r²SCAN gives C12H16AgBF4N4O2 [P-4] (remark: signs depend on the cell's orientation) a second-harmonic coefficient (d14) of 0.60 pm/V and a second-harmonic coefficient (d31) of -0.38 pm/V.